Simulation summary

We ran HSEsol on Ti4Zn [I4/mmm] (+2.4% biaxial strain in the (100) plane) and found that its calculated band gap Eg is 0.00 eV.
We ran rev-vdW-DF2 on the calcium zirconium chloride CaZrCl₆ [Fm3̄m] and found that its calculated band gap Eg is 3.17 eV.